| compound | symmetry | system | method | surface energy σ [J/m2] |
|---|---|---|---|---|
| ScSbO<sub>4</sub>(001) surface | P2<sub>1</sub>/c, #14 | 5.3 Å slab | HSE06 | 1.37 |